We ran RPBE on an ordered substitutional alloy with Sb occupying 1/8 of the As sites in GaAs in F-43m, cubic (cell formula Ga8As7Sb, SG F-43m, charge 0) and found that its average cell edge a reduced to the host unit cell is 5.869 Å.
When an ordered substitutional alloy with Al occupying 1/8 of the Ga sites in GaN in P63mc, hexagonal (wurtzite, charge-neutral Ga7AlN8 supercell, space group P3m1) is calculated with GGA-PBEsol, the average cell edge a reduced to the host unit cell is 3.176 Å and the mean cell parameter c, normalised to the host cell is 5.169 Å.
When an ordered alloy with C on 1 of 8 Al sites in AlN in P63mc (wurtzite structure, neutral Al7CN8 cell of symmetry P3m1) is calculated with GGA-PBEsol, the average cell edge a reduced to the host unit cell is 3.072 Å and the mean cell parameter c, normalised to the host cell is 4.764 Å.
When an ordered substitutional alloy with Bi occupying 1/16 of the Si sites in Si in Fd-3m, cubic (cell formula Si15Bi, SG F-43m, charge 0) is calculated with r²SCAN, the average cell edge a reduced to the host unit cell is 5.520 Å and the misfit volume per Bi solute atom with respect to the pure host is 14.5 Å³.